DFT results

crystal & system & theory & remark & mean formation energy per adsorbate (0.7 per nm², against HF(g), SiH4(g) and H2(g)) [eV] & mean formation energy per adsorbate (2.2 per nm², against HF(g), SiH4(g) and H2(g)) [eV] & mean formation energy per adsorbate (3.7 per nm², against HF(g), SiH4(g) and H2(g)) [eV] & mean formation energy per adsorbate (11.1 per nm², against HF(g), SiH4(g) and H2(g)) [eV] \\
\hline
SiF adlayer/C49-TiSi$_{2}$(021) (Si-terminated, a < c < b) & 1.36 nm² cell & RPBE//rev-vdW-DF2 & not checked against measurements & -1.37 & -1.31 & -1.16 & -0.75 \\